First-principles data

2H-WS₂ by rev-vdW-DF2 => electron effective mass m* 0.52 m_0
TaAu₄ (C2/m), substitutional Cr on the Ta site (Cr_Ta), substituted fraction x = 1/6 by DFT (r2SCAN) (remark: doubtful: it includes the strain energy of another functional's geometry) => substitutional energy -1.1 eV
Pb₃O₄ (Pbam), substitutional Li on the Pb site (Li_Pb) (site 1 of 2), substituted fraction x = 1/12 by DFT (r2SCAN) => unit-cell edge length a 6.480 Å, lattice parameter b 10.08 Å, c 3.447 Å, mean distance between the dopant and its 6 nearest neighbours 2.307 Å, relative change in volume per atom -5.621 %
BaAgSi (P6₃/mmc), (112̄0)-oriented surface, 4.4 Å thick film by HISS => WF 2.9 eV
YBiO₄ (P2/c), (001)-oriented surface, 5.4 Å thick film by DFT-PBEsol => E_surf 1.1 J/m2
CaMg₂Pd₉ (P4/mmm), neutral vacant Pd site (Va_Pd) (site 1 of 4), calculated in a cell of 24 atoms by DFT (r2SCAN) => DOS near E_F (about ±0.4 eV) 0.737 states/eV per atom
NbCuSe₂ (P6₃mc), (112̄0)-oriented surface, 3.5 Å thick film by hybrid DFT (HSE06) (remark: doubtful) => calculated band gap E_g 0.3 eV
ordered Rb₀.₅K₀.₅Au (Amm2), (010)-oriented surface, 4.7 Å thick film by hybrid DFT (HSE06) => calculated band gap E_g 0.4 eV
ordered Cd₀.₅Zn₀.₅S, (110) film, film thickness ca. 10 Å, Miller–Bravais indices {21-30} in the hexagonal parent, O substitution at the outermost S positions by HISS => ionisation energy 7.1 eV
ScCr6Ge6 (P6/mmm), (10-11) surface, 11.5 Å film by r²SCAN+rVV10 (remark: doubtful: the cells may be in different spin or electronic states, so their differences needn't come from the stated change) => DOS near E_F (about ±0.2 eV) 0.718 states/eV per atom
YVO₄ (I4₁/amd), substitutional Ca on the vanadium site (Ca_V), substituted fraction x = 1/6 by DFT-PBEsol (remark: doubtful: the cell isn't fully relaxed) => net spin magnetic moment per cell 1.001 μ_B, largest local spin magnetic moment μ_spin 0.521 μ_B
MnSn (P6/mmm), (10-10) surface, 16.9 Å film by hybrid DFT (HSE06) (remark: doubtful: it includes the strain energy of another functional's geometry) => E_surf 0.5 J/m2
HfMoN2 (Pnma), (100) surface, 8.1 Å film by hybrid DFT (HSE06) (remark: doubtful: it includes the strain energy of another functional's geometry) => E_surf 3.4 J/m2
Ag₂AsSe₃ (Imm2), (010)-oriented surface, 12.0 Å thick film by DFT-PBEsol => E_surf 0.2 J/m2
BaIr₄Si₄ (I4/m), (001)-oriented surface, 8.2 Å thick film by DFT-PBEsol => E_surf 1.7 J/m2
CdZn₂S₃ (Cc) by Stillinger-Weber (force field) => average volume per atom 21 Å3/atom
Sb₂OS₂ (Cmc2₁), (100)-oriented surface, 7.7 Å thick film by rVV10 (remark: doubtful: the cells may differ in a second way, such as a distortion that only some of them made, so their differences needn't come from the stated change) => EA 4.1 eV
Hf₂ZrNbN₄ (P6̄m2), (112̄0)-oriented surface, 6.2 Å thick film by DFT (r2SCAN) => average nearest-neighbour interatomic distance 2.109 Å, separation of the film's two opposite outermost atomic planes 4.712 Å, shortest interatomic distance d_min 1.983 Å
Cs₃CdCl₅ (I4/mcm), neutral interstitial Cs (Csᵢ), calculated in a cell of 36 atoms by r²SCAN+D4 => net spin magnetic moment per cell 1 μ_B, largest local spin magnetic moment μ_spin 0.291 μ_B
NbMoCr₂C₂ (P4mm) by DFT-PBEsol => DOS near E_F (about ±0.2 eV) 0.687 states/eV per atom, Hill shear modulus 160.8 GPa, Young's modulus (Voigt–Reuss–Hill average) 407.0 GPa, stiffness matrix element C11 472.5 GPa, stiffness matrix element C12 223.0 GPa, stiffness matrix element C13 173.7 GPa
Ta₅Co (Cmmm), (010)-oriented surface, 13.3 Å thick film by DFT (r2SCAN) => WF 4.7 eV
Ti₃Fe₄Ga (P4/mmm), (110)-oriented surface, 4.1 Å thick film by SOGGA (remark: doubtful: it includes the strain energy of another functional's geometry) => E_surf 2.4 J/m2
MgPt₃ (I4/mmm) by MS0 => DOS near E_F (about ±0.4 eV) 0.659 states/eV per atom
Sn₂Ge₄TeS₅ (Pm) by DFT-PBEsol => ΔE_f -0.3 eV per atom